Computed values

first transition state in the aqueous cleavage of the Si-N bond of Si(NH2)2-NH in the ring Si(NH2)2NH(SiH2NH)3 (a cluster model of silicon nitride) by water, 3 further explicit waters, in pure water, associative path; at this point: Si-O forms
functional: B3LYP-D4/C-PCM
Si-N distance (bond to the leaving group): 1.745 Å
magnitude of the imaginary frequency: 123 cm-1
Si-O distance (forming bond): 2.582 Å
angle between the forming bond and the bond to the leaving group: 174 degrees

second intermediate in the aqueous cleavage of the Si-N bond of Si(CH3)2(NH2)-NHSiH3 (a cluster model of SiCN) by two HF, 3 further explicit waters, etchant at 1 mol/L, its parts already together, associative path; at this point: adduct
functional: B3LYP-D4/C-PCM
Si-N distance (bond to the leaving group): 2.011 Å
Si-F distance (new bond): 1.663 Å
angle between the new bond and the bond to the leaving group: 84 degrees

first intermediate in the wet etching of silicon nitride by HF2⁻(aq), modeled as Si-N bond breaking in the SiF3-N(SiH3)2 cluster, no further explicit waters, etchant at 1 mol/L, associative path; at this point: adduct
functional: B3LYP-D4/C-PCM
Si-N distance (bond to the leaving group): 1.731 Å

intermediate in the aqueous cleavage of the Si-N bond of Si(OPO(OH)2)(OH)2-NHSiH3 (a cluster model of nitride in phosphoric acid) by HF with HCl, 3 further explicit waters, etchant at 1 mol/L, its parts already together, associative path; at this point: adduct
functional: B3LYP-D4/C-PCM
Si-N distance (bond to the leaving group): 1.958 Å
Si-F distance (new bond): 1.689 Å
angle between the new bond and the bond to the leaving group: 179 degrees

second transition state in the aqueous cleavage of the Si-N bond of Si(CH2SiH3)(OH)2-NHSiH3 (a cluster model of SiCN) by HF2⁻ with NH4⁺, 3 further explicit waters, etchant at 1 mol/L, its parts already together, associative path; at this point: Si-N breaks
functional: B3LYP-D4/C-PCM
Si-N distance (bond to the leaving group): 2.486 Å
magnitude of the imaginary frequency: 141 cm-1

transition state of the first step of aqueous silicon–nitrogen bond cleavage by HF in the silicon nitride model compound Si(OH)3–NHSiH3, 4 further explicit waters, etchant at 1 mol/L, associative path; at this point: Si-F forms
functional: B3LYP-D4/C-PCM
Si-N distance (bond to the leaving group): 1.873 Å
magnitude of the imaginary frequency: 129 cm-1
Si-F distance (forming bond): 2.441 Å
angle between the forming bond and the bond to the leaving group: 180 degrees

fourth transition state in the aqueous cleavage of the Si-N bond of SiF2-NH in the ring SiF2NH(SiH2NH)3 (a cluster model of silicon nitride) by OH⁻, 3 further explicit waters, etchant at 1 mol/L, associative path; at this point: Si-N breaks and H transfer
functional: B3LYP-D4/C-PCM
Si-N distance (bond to the leaving group): 2.397 Å
magnitude of the imaginary frequency: 195 cm-1

the fourth transition state in the aqueous cleavage of the Si-N bond of Si(NHSiH3)2F-NHSiH3 (a cluster model of silicon nitride) by water (helped by acetic acid), 3 further explicit waters, etchant at 1 mol/L, associative path; at this point: Si-N breaks
functional: B3LYP-D4/C-PCM
Si-N distance (bond to the leaving group): 2.732 Å
magnitude of the imaginary frequency: 58 cm-1